First-principles data

A Sb_{Te} center in CdTe (cadmium telluride) (site fraction 1/16) was studied in LDA, where its substitution energy E_sub equals 1.4 eV.
A La_{Ba} center in cubic perovskite barium stannate (site fraction 1/8) was studied in AM05 (remark: doubtful), where its substitution energy E_sub equals -1.1 eV.
A Sn_{Sb} center in Al4SbAs3 [P-43m, no. 215] (site fraction 1/4) was studied in PET-OMat-S (machine-learned potential), where its substitution energy E_sub equals 1.3 eV.
A S_{Se} center (site 2 of 4) in 4H-niobium diselenide [P-6m2, no. 187] (site fraction 1/24) was studied in PET-OMat-S (machine-learned potential) (remark: doubtful: it includes the strain energy of another functional's geometry), where its substitution energy E_sub equals -0.3 eV.
Within PBE, a P_{O} center (site 2 of 6) in Zn5MgO6 [P3m1, no. 156] (site fraction 1/18) is found to have a substitution energy E_sub of 4.5 eV.
Within MACE-MPA-0 (machine-learned potential), a Pt_{Ni} center in NiTiSi4 [P4/mmm, no. 123] (site fraction 1/4) is found to have a substitution energy E_sub of -0.1 eV.
Within r2SCAN, Te substituting for Se in rock-salt CaSe [Fm-3m] (1 in 16) is found to have a substitution energy E_sub of 1.0 eV.
Within r2SCAN+D3(BJ), P substituting for Se (next to 1 Sn and 2 Ti) in TiSnSe4 [P2/m] (1 in 16) is found to have a substitution energy E_sub of 1.5 eV.
Within PET-MAD-S 1.6 (machine-learned potential), an As_{Se} center (next to 2 Sn and 1 Ti) in Sn3TiS6Se2 [Cm, no. 8] (site fraction 1/4) is found to have a substitution energy E_sub of 2.0 eV.
A Cd_{Ga} center in Ga3In5Ir4 [P-43m, no. 215] (site fraction 1/6) was studied in r2SCAN, where its substitution energy E_sub equals 0.6 eV.
Within AM05, V substituting for Ta in TaNb3C3 [R3m] (1 in 4) (remark: doubtful: it includes the strain energy of another functional's geometry) is found to have a substitution energy E_sub of 0.4 eV.
Within PET-MAD-S 1.6 (machine-learned potential), Ga substituting for Sn in Pb2SnSe2Te [C2/m] (1 in 5) is found to have a substitution energy E_sub of 0.2 eV.
Within LDA, Bi substituting for Se (site 1 of 2) in Zn3S2Se [P3m1] (1 in 8) (remark: doubtful: it includes the strain energy of another functional's geometry) is found to have a substitution energy E_sub of 3.1 eV.
A Sb_{W} center in TaWSe3Te [P3m1, no. 156] (site fraction 1/4) was studied in LDA (remark: doubtful: it includes the strain energy of another functional's geometry), where its substitution energy E_sub equals 3.2 eV.
Within SevenNet-0 (machine-learned potential), a P_{O} center (site 5 of 6) in Zn3CdMg2O6 [P3m1, no. 156] (site fraction 1/18) is found to have a substitution energy E_sub of 3.8 eV.
Bi substituting for Sn in AgCuNiSn [F-43m] (1 in 8) was studied in PET-OMAD-S (machine-learned potential), where its substitution energy E_sub equals 0.9 eV.
An Ag_{Pb} center in ZnPbS2 [P63mc, no. 186] (site fraction 1/8) was studied in rev-vdW-DF2, where its substitution energy E_sub equals 1.5 eV.
A Cu_{Ni} center in Ni2CoRuSi8 [Cmmm, no. 65] (site fraction 1/4) was studied in PBE, where its substitution energy E_sub equals 1.4 eV.
An Ir_{Pt} center in Ni6PtFe [P4/mmm, no. 123] (site fraction 1/4) was studied in LDA (remark: doubtful: it includes the strain energy of another functional's geometry), where its substitution energy E_sub equals 0.5 eV.
A Sn_{Ga} center in Al3GaO6 [R3, no. 146] (site fraction 1/4) was studied in PW91 (remark: doubtful: it includes the strain energy of another functional's geometry), where its substitution energy E_sub equals 3.3 eV.
Within PBEsol, a P_{Si} center in Si4C3Ge [P-43m, no. 215] (site fraction 1/32) (remark: doubtful: it includes the strain energy of another functional's geometry) is found to have a substitution energy E_sub of 0.3 eV.
F substituting for O (site 1 of 2) in ScAl3O6 [R3] (1 in 24) was studied in SevenNet-0+D3(BJ) (machine-learned potential), where its substitution energy E_sub equals 0.9 eV.
A Ga_{Hg} center (site 2 of 2) in Hg3CdSe4 [P-42m, no. 111] (1-in-12 doping, with -0.5% equibiaxial strain parallel to (001)) was studied in LDA (remark: doubtful: it includes the strain energy of another functional's geometry), where its substitution energy E_sub equals -0.4 eV.
Within PBE, Cd substituting for Al (next to 7 Al and 5 Ni) in Ni3Al5 [C2/m] (1 in 20) (remark: doubtful: it includes the strain energy of another functional's geometry) is found to have a substitution energy E_sub of 1.3 eV.
Within PET-OMat-S (machine-learned potential), a Nb_{Zr} center in Zr2BC [R-3m, no. 166] (site fraction 1/14) is found to have a substitution energy E_sub of 0.1 eV.
Within r2SCAN, an Al_{Ge} center in pyrochlore yttrium pyrogermanate (site fraction 1/8) (remark: doubtful: it includes the strain energy of another functional's geometry) is found to have a substitution energy E_sub of -1.3 eV.
A Bi_{S} center (site 3 of 6) in WZrPdS6 [Cm, no. 8] (site fraction 1/18) was studied in PBE+D3(BJ), where its substitution energy E_sub equals 1.0 eV.
An As_{S} center in 2H-tungsten disulfide (1-in-16 doping, with +2.4% equibiaxial strain parallel to (0001)) was studied in rev-vdW-DF2 (remark: doubtful: it includes the strain energy of another functional's geometry), where its substitution energy E_sub equals 2.2 eV.
Si substituting for Ga in CuPt-ordered InGaAs2 [R3m] (1 in 7) was studied in PBE+D3(BJ) (remark: doubtful: it includes the strain energy of another functional's geometry), where its substitution energy E_sub equals 1.4 eV.
Within PBE+D3(BJ), a P_{Se} center (site 4 of 5) in Sn2Zr2S3Se5 [P1, no. 1] (site fraction 1/10) is found to have a substitution energy E_sub of 1.8 eV.
Ga substituting for Zn (site 2 of 2) in MgCdZn2S4 [R3m] (1 in 8) was studied in SevenNet-0 (machine-learned potential), where its substitution energy E_sub equals 0.3 eV.
A N_{O} center (3-fold site) in GaInO3 [P63/mmc, no. 194] (site fraction 1/18) was studied in PW91 (remark: doubtful: it includes the strain energy of another functional's geometry), where its substitution energy E_sub equals 3.8 eV.